Formula	Space group	Method	Result
orthorhombic Ca3Pd4Sb4	Immm, #71	r²SCAN	incompressibility 84 GPa
tetragonal KAu4Sn2	I-4c2, #120	r²SCAN	bandwidth of hyperbolic dispersion 0.00 eV; mean imaginary dielectric constant ε₂ due to interband transitions at wavelengths of 800 to 2500 nm 21
tetragonal Ca10Ge6F	I-42m, #121	r²SCAN	saturation magnetisation μ_0M_s 0.019 T; P(E_F) -39 %
orthorhombic Mg3AlSn2	Cmmm, #65	r²SCAN	Al-site V_zz -0.80 ×10²¹ V/m²; aluminum electric field gradient (EFG) asymmetry parameter 0.31; magnitude of e²qQ/h at the Al site 2.82 MHz; highest nuclear quadrupole resonance frequency of aluminum 0.831 MHz; Sn-site V_zz -10.5 ×10²¹ V/m²; tin electric field gradient (EFG) asymmetry parameter 0.40